Computed values

Within DFT (r2SCAN), Ga6PdCr5 (Immm) is found to have a bulk modulus B_0 of 102 GPa.

Sn2AlCuO6 (P1) was studied in r²SCAN+rVV10, where its net magnetic moment μ equals 0.00 μ_B/atom.

Within r²SCAN+rVV10, SrCrSb (P4/nmm) is found to have a bulk modulus B_0 of 49 GPa.

YGe3N5 (P213) was studied in DFT (r2SCAN), where its enthalpy of formation equals -0.42 eV/atom.

KZnGaP2 (I-4m2) was studied in DFT (r2SCAN), where its ρ equals 3.56 g/cm3, its formation energy ΔE_cp relative to the most competing phases equals 85 meV/atom and its cohesive energy per atom equals 2.87 eV/atom.

Mg2HfSnO6 (R3) was studied in r²SCAN+U+rVV10, where its net magnetic moment μ equals 0.00 μ_B/atom.

Within DFT (r2SCAN), MoV2Sr3Ge3 (Pmmm) is found to have a ρ of 4.61 g/cm3, a formation energy ΔE_cp relative to the most competing phases of 268 meV/atom, a cohesive energy per atom of 3.83 eV/atom and a density of states at the Fermi level of 0.31 per eV per atom.

Within r²SCAN+rVV10, InBiTe2 (R-3m) is found to have a cell volume per atom of 32.8 A^3/atom.

Rh5Co3 (P6_3/mmc) was studied in DFT (r2SCAN), where its cell volume per atom equals 12.8 A^3/atom.

Within DFT (r2SCAN), Mg4Si (P4/nmm) is found to have a cell volume per atom of 22.0 A^3/atom.

Within hybrid DFT (HSE06), BeMgPN3 (Cc) is found to have a HSE06 bulk modulus of 200 GPa, a shear modulus (HSE06) of 131 GPa and a Young's modulus calculated with HSE06 of 322 GPa.

Cu2O3 (R-3c) was studied in r²SCAN+U+rVV10, where its bulk modulus B_0 equals 211 GPa.

Within HSE06 with spin-orbit coupling, SnInTe (R-3m) is found to have an offset of the lowest direct bandgap above the fundamental bandgap (HSE06 hybrid functional with spin–orbit interaction) of 0.00 eV, a decrease in the HSE06 bandgap on including SOC of 0.13 eV and a HSE06 band gap without SOC of 0.20 eV.

Within DFT (r2SCAN), HgCuF7 (P-1) is found to have a maximum atomic magnetic moment μ_max of 1.09 μB, a saturation magnetization of 0.00 T and an energetic preference for ferromagnetism over the lowest-lying alternative ordering of -121 meV per magnetic atom.

InAuNa2As2 (P2_1/m) was studied in r²SCAN+rVV10, where its shear modulus μ equals 19 GPa and its E equals 49 GPa.

MoZn4N4 (R-3m) was studied in DFT (r2SCAN), where its ρ equals 6.61 g/cm3, its formation energy ΔE_cp relative to the most competing phases equals 342 meV/atom, its cohesive energy per atom equals 3.38 eV/atom and its density of states at the Fermi level equals 0.21 per eV per atom.

Within DFT (r2SCAN), NiMnY2 (Pmc2_1) is found to have a ρ of 5.45 g/cm3, a formation energy ΔE_cp relative to the most competing phases of 45 meV/atom, a cohesive energy per atom of 4.21 eV/atom and a density of states at the Fermi level of 0.64 per eV per atom.

Hf3O5 (P2_1) was studied in DFT (r2SCAN) (remark: the magnetic order is undecided), where its maximum atomic magnetic moment μ_max equals 0.12 μB, its saturation magnetization equals 0.02 T and its absolute spin polarisation at the Fermi level equals 27 %.

Nb3In6Si (P-421m) was studied in DFT (r2SCAN), where its ρ equals 7.57 g/cm3, its formation energy ΔE_cp relative to the most competing phases equals 126 meV/atom, its cohesive energy per atom equals 3.97 eV/atom and its density of states at the Fermi level equals 0.55 per eV per atom.

Within hybrid DFT (HSE06), Cs3TmSb2 (Ibam) (remark: 4f levels left out) is found to have a calculated direct band gap of 1.27 eV and a calculated SOC-corrected band gap of 1.24 eV.

Ru2CoTa (Fm-3m) was studied in DFT (r2SCAN), where its cell volume per atom equals 14.3 A^3/atom.

SmGdCrNiSi4 (Pmmn) was studied in r²SCAN+DMFT at 600 K with a fixed double counting, paramagnetic (remark: 4f levels left out; 4f moments left out), where its DMFT bandgap E_g in the PM phase equals 0.0 eV, its instantaneous local moment (DFT+DMFT) equals 2.72 μB and its DMFT persistent local moment equals 1.97 μB.

Within DFT (r2SCAN), RuInSrO5 (Pna2_1) is found to have a ρ of 6.26 g/cm3, a formation energy ΔE_cp relative to the most competing phases of 47 meV/atom and a cohesive energy per atom of 4.98 eV/atom.

ZrIrSb (F-43m) was studied in DFT (r2SCAN), where its enthalpy of formation equals -1.11 eV/atom.

Within r²SCAN+DMFT at 600 K, MnNa2N2 (Ibam) (double counting: following, bands: r2scan, kelvin: 600) is found to have a magnetic-ion character at the poorer band edge in DMFT, set to 0 if gapless or if a wide band determines the gap of 0.00 %.

Within DFT (r2SCAN), GeMo2N4 (Pca2_1) (spin-paired calculation) is found to have a cell volume per atom of 10.9 A^3/atom.

Experimentally, V2O5 (Pmmn) has a formation enthalpy of -370.6 kcal/mol (298.15 K). V2O5 (C2/m) was studied in r²SCAN+U+rVV10, where its enthalpy of formation equals -2.22 eV/atom.

LiFeSeS (I212121) was studied in r²SCAN+rVV10, where its enthalpy of formation equals -0.85 eV/atom.

Within DFT (r2SCAN), Co2ThSi2 (I4/mmm) is found to have a ρ of 8.62 g/cm3, a formation energy ΔE_cp relative to the most competing phases of -103 meV/atom, a cohesive energy per atom of 5.69 eV/atom and a density of states at the Fermi level of 0.52 per eV per atom.

CaSO4 (I4_1/a) was studied in DFT (r2SCAN), where its calculated direct band gap equals 6.89 eV.

Nb4RuBa3LiO15(100) surface (P-1) was studied in DFT (r2SCAN) (remark: may be polar), where its surface energy σ equals 0.96 J/m^2.

Within DFT (r2SCAN), AlCa3As3 (Pnma) is found to have a cell volume per atom of 24.6 A^3/atom.